Computed values

At the BEEF-vdW level, CoNi3Si8 [No. 221] shows a volume of 13.2 Å³ per atom.